GGA-PBEsol predicts that the (001) surface of Zr2CuSi4 (space group Cmcm) (5.5 Å film) has a vacuum work function of 4.34 eV. r²SCAN gives a (001) film of Hf2Sn (~14 Å thick, outermost Hf replaced by Nb) a vacuum work function of 3.52 eV.